First-principles data

Sc4InN5 [Immm]; r2SCAN meta-GGA; theoretical smallest direct gap 1.217 eV
rhombohedral AlBAsSb [R3m]; DFT (PBE); theoretical band gap 0.0 eV
Heusler VFe2Al, manganese-for-iron substitution (Mn_{Fe}), site fraction 1/16; PET-OMat-S (machine-learned potential); substitution energy E_sub 0.2 eV
AlIn3PAs3 [Amm2]; DFT (PBEsol); average distance d_avg from Al to the 4 nearest atoms 2.484 Å
orthorhombic NiGe [Pnma], (001) surface, 11.5 Å film; r2SCAN meta-GGA; N(E) within ~0.2 eV of E_F 0.425 states/eV per atom
Cu4Al3 [R-3m], (11-20) surface, 6.7 Å film; DFT (PBE); electron work function 4.0 eV
hexagonal Fe2SeTe [P-6m2]; WC; N(E) within ~0.2 eV of E_F 1.127 states/eV per atom; DOS spin polarization near E_F -41.05 %; highest spin moment of any atom 2.106 μB
MnIrBr6 [C2/c]; vdW-DF-cx; cell volume per atom 26 Å³ per atom
hexagonal Ga2TeSe [P-6m2]; DFT-LDA; theoretical gap between the highest occupied and lowest unoccupied levels 0.060 eV
rhombohedral calcium nitride Ca2N [R-3m], (11-20) slab, 5.3 Å thick; r2SCAN meta-GGA (remark: doubtful: it includes the strain energy of another functional's geometry); surface formation energy 1.0 J/m²
V2TaNbO8 [C222]; vdW-DF-cx; theoretical band gap 0.0 eV
Al3V3C4O4 [Pm], neutral C vacancy (site 2 of 4), 28-atom cell, from the pure elements; DFT (PBE); defect formation energy 1.0 eV